Simulation summary

According to r²SCAN, BiOF (P2₁3) has a formation energy of -1.86 eV per atom. According to r²SCAN, vacancy-ordered double perovskite Rb2PtBr6 (Fm-3m) has a density of 4.81 g/cm³, an energy above competing phases of -123 meV/atom and a cohesive energy of 2.88 eV/atom.